{"formula": "Ca4Bi2O", "sg": "I4/mmm", "xc": "r2SCAN meta-GGA", "atomic volume [A^3/atom]": 26.4}